Simulation summary

When tetragonal BaTiO3 (barium metatitanate) in P4mm, tetragonal (tetragonal perovskite structure, in tension along [001], other stresses relaxed) is calculated with r2SCAN (remark: in r2SCAN the structure is unstable, or nearly so, even before it's strained; the structure may change to another form before the highest stress), the distance between the Ba-O neighbours that the load stretches most (at 55% tensile strain) is 3.282 Å and the distance between the Ba-O neighbours that the load stretches most (at 57.5% tensile strain) is 3.400 Å.